Calculated properties

compound & space group & functional & result \\
\hline
NaBa3OsO6 (sodium barium osmium oxide) & R-3c & r2SCAN shifted to the HSE06 gap & static refractive index n(0) 2.08; ε∞ 4.32; index of refraction at 589 nm 2.18; birefringence in the long-wavelength limit 0.021; birefringence at a wavelength of 589 nm 0.051; Abbe coefficient 8.8 \\
KTcF5 (potassium technetium fluoride) & C2/c & r2SCAN shifted to the HSE06 gap & static refractive index n(0) 1.48; ε∞ 2.20; index of refraction at 589 nm 1.50; birefringence in the long-wavelength limit 0.047; birefringence at a wavelength of 589 nm 0.044; Abbe coefficient 39 \\
Ra3MgTaNbO9 & P3m1 & r2SCAN shifted to the HSE06 gap & static refractive index n(0) 2.08; ε∞ 4.33; index of refraction at 589 nm 2.13; birefringence in the long-wavelength limit 0.021; birefringence at a wavelength of 589 nm 0.024; Abbe coefficient 32 \\
CaPdScO4 & C2/c & r2SCAN shifted to the HSE06 gap & static refractive index n(0) 2.36; ε∞ 5.56; index of refraction at 589 nm 2.81; birefringence in the long-wavelength limit 0.539; birefringence at a wavelength of 589 nm 1.300; direct absorption edge (α = 1 μm⁻¹) 2.25 eV \\
CuNiFe4O8 (copper nickel iron oxide) & C2/m & r2SCAN+U shifted to the HSE06 gap & static refractive index n(0) 2.24; ε∞ 5.02; index of refraction at 589 nm 2.38; birefringence in the long-wavelength limit 0.084; birefringence at a wavelength of 589 nm 0.097; direct absorption edge (α = 1 μm⁻¹) 2.51 eV \\
Ca3AsP & C2/c & r2SCAN+rVV10 shifted to the HSE06 gap & static refractive index n(0) 2.65; ε∞ 7.03; index of refraction at 589 nm 3.22; birefringence in the long-wavelength limit 0.036; birefringence at a wavelength of 589 nm 0.114; direct absorption edge (α = 1 μm⁻¹) 2.09 eV \\
K4Ti2(O2)2F8·H2O & C2/c & r2SCAN shifted to the HSE06 gap & static refractive index n(0) 1.53; ε∞ 2.35; index of refraction at 589 nm 1.55; birefringence in the long-wavelength limit 0.088; birefringence at a wavelength of 589 nm 0.102; Abbe coefficient 43 \\
CaAgBiTe3 (calcium silver bismuth telluride) & P2_1/m & r2SCAN shifted to the HSE06 gap + spin-orbit coupling & static refractive index n(0) 3.89; ε∞ 15.1; index of refraction at 589 nm 4.11; birefringence in the long-wavelength limit 0.280; birefringence at a wavelength of 589 nm 0.653; direct absorption edge (α = 1 μm⁻¹) 0.87 eV \\
CdAt2 & R-3m & r2SCAN+rVV10 shifted to the HSE06 gap & static refractive index n(0) 2.47; ε∞ 6.10; index of refraction at 589 nm 2.70; birefringence in the long-wavelength limit 0.030; birefringence at a wavelength of 589 nm 0.032; direct absorption edge (α = 1 μm⁻¹) 2.39 eV \\
Mo2O3(PO4)2 & Pnma & r2SCAN shifted to the HSE06 gap & static refractive index n(0) 2.04; ε∞ 4.15; index of refraction at 589 nm 2.14; birefringence in the long-wavelength limit 0.051; birefringence at a wavelength of 589 nm 0.075; Abbe coefficient 12 \\
CsCaInO3 & Cmcm & r2SCAN shifted to the HSE06 gap & static refractive index n(0) 1.86; ε∞ 3.45; index of refraction at 589 nm 1.89; birefringence in the long-wavelength limit 0.018; birefringence at a wavelength of 589 nm 0.018; Abbe coefficient 33 \\
ZnCrAs2O7 & P2_1/c & r2SCAN+U shifted to the HSE06 gap & static refractive index n(0) 1.83; ε∞ 3.36; index of refraction at 589 nm 1.88; birefringence in the long-wavelength limit 0.048; birefringence at a wavelength of 589 nm 0.037; direct absorption edge (α = 1 μm⁻¹) 2.94 eV \\
RbCu(SO4)2 & P-1 & r2SCAN shifted to the HSE06 gap & static refractive index n(0) 2.06; ε∞ 4.25; index of refraction at 589 nm 2.76; birefringence in the long-wavelength limit 0.704; birefringence at a wavelength of 589 nm 1.772; direct absorption edge (α = 1 μm⁻¹) 2.20 eV \\
ZnNpF6 (zinc neptunium fluoride) & Fm-3m & r2SCAN shifted to the HSE06 gap & static refractive index n(0) 1.45; ε∞ 2.10; index of refraction at 589 nm 1.46; Abbe coefficient 63; direct absorption edge (α = 1 μm⁻¹) 6.65 eV; computed excess of the optical onset over the energy gap 2.43 eV \\
Na4Ra3Sb4 (sodium radium antimonide) & Immm & r2SCAN+rVV10 shifted to the HSE06 gap & static refractive index n(0) 3.01; ε∞ 9.09; index of refraction at 589 nm 3.45; birefringence in the long-wavelength limit 0.233; birefringence at a wavelength of 589 nm 0.422; direct absorption edge (α = 1 μm⁻¹) 0.63 eV \\
CsInThCl6 (cesium indium thorium chloride) & P-31c & r2SCAN+rVV10 shifted to the HSE06 gap & static refractive index n(0) 1.70; ε∞ 2.91; index of refraction at 589 nm 1.74; birefringence in the long-wavelength limit 0.051; birefringence at a wavelength of 589 nm 0.058; Abbe coefficient 29 \\
Na3Ca2UO6 & C2/m & r2SCAN+U shifted to the HSE06 gap & static refractive index n(0) 1.81; ε∞ 3.27; index of refraction at 589 nm 1.84; birefringence in the long-wavelength limit 0.073; birefringence at a wavelength of 589 nm 0.078; Abbe coefficient 38 \\
Ni(UO2)2(PO4)2·12H2O & P-1 & r2SCAN+U+rVV10 shifted to the HSE06 gap & static refractive index n(0) 1.59; ε∞ 2.52; index of refraction at 589 nm 1.61; birefringence in the long-wavelength limit 0.085; birefringence at a wavelength of 589 nm 0.082; Abbe coefficient 49 \\
CsK4GaO4 (cesium potassium gallium oxide) & Pbca & r2SCAN shifted to the HSE06 gap & static refractive index n(0) 1.71; ε∞ 2.91; index of refraction at 589 nm 1.74; birefringence in the long-wavelength limit 0.007; birefringence at a wavelength of 589 nm 0.010; Abbe coefficient 28 \\
MnCr2O8 (manganese chromium oxide) & P-3 & r2SCAN+U+rVV10 shifted to the HSE06 gap & static refractive index n(0) 2.39; ε∞ 5.69; index of refraction at 589 nm 2.58; birefringence in the long-wavelength limit 0.038; birefringence at a wavelength of 589 nm 0.000; Abbe coefficient 8.3 \\
Ca2SiO3Cl2 & I4/m & r2SCAN shifted to the HSE06 gap & static refractive index n(0) 1.72; ε∞ 2.95; index of refraction at 589 nm 1.74; birefringence in the long-wavelength limit 0.015; birefringence at a wavelength of 589 nm 0.016; Abbe coefficient 52 \\
C7H7ClCuNO & P2_1/c & r2SCAN+rVV10 shifted to the HSE06 gap & static refractive index n(0) 1.81; ε∞ 3.27; index of refraction at 589 nm 1.88; birefringence in the long-wavelength limit 0.248; birefringence at a wavelength of 589 nm 0.288; direct absorption edge (α = 1 μm⁻¹) 2.59 eV \\
ZnV2O4 (zinc vanadium oxide) & P1 & r2SCAN+U shifted to the HSE06 gap & static refractive index n(0) 2.16; ε∞ 4.67; index of refraction at 589 nm 2.27; birefringence in the long-wavelength limit 0.071; birefringence at a wavelength of 589 nm 0.106; direct absorption edge (α = 1 μm⁻¹) 2.68 eV \\
PtGeO4 & C2/m & r2SCAN+rVV10 shifted to the HSE06 gap & static refractive index n(0) 2.25; ε∞ 5.04; index of refraction at 589 nm 2.32; birefringence in the long-wavelength limit 0.432; birefringence at a wavelength of 589 nm 0.475; Abbe coefficient 25 \\